Mo2NaO8V (P2); r2SCAN+U; maximum local magnetic moment 1.44 μ_B; net magnetization 0.00 T; energy advantage of parallel spin alignment over the best alternative arrangement -5 meV per magnetic atom
CuK2Te4Zn (I-4m2); r2SCAN; K0 26 GPa
OSn (P63cm); DD-r2SCANH with spin-orbit coupling; energy by which the lowest direct gap exceeds the band gap with the DD-r2SCANH functional 0.92 eV
Fe2H4InMnO8 (P21); r2SCAN; density ρ 4.92 g/cm3; energy relative to competing phases 37 meV atom⁻¹; cohesive energy 4.46 eV per atom
ThSiS (P4/nmm); PBE; heat of formation -1.3 eV per atom
LaO4SrTi (Cmcm); r2SCAN; energy advantage of parallel spin alignment over the best alternative arrangement -5.7 meV per magnetic atom
Li4O8Ti3 (C2); r2SCAN; V/N 9 A^3/atom
Li5MnN4 (P-42m); r2SCAN; heat of formation -0.5 eV per atom
orthorhombic InS; r2SCAN+rVV10; density ρ 5.15 g/cm3; energy relative to competing phases -35 meV atom⁻¹; cohesive energy 3.57 eV per atom [observed: density 5.18 g/cm³]
AsF6Tl (R-3m); PBE; V/N 17 A^3/atom
CoFe2Ir (P4/mmm); r2SCAN+rVV10; maximum local magnetic moment 3.31 μ_B; net magnetization 1.19 T; absolute spin polarisation at the Fermi level 0.0 %; energy advantage of parallel spin alignment over the best alternative arrangement -14 meV per magnetic atom
STl (Pna21); r2SCAN; heat of formation -0.3 eV per atom [observed: STl (I4/mcm): formation enthalpy -52.72 kJ/mol (298 K)]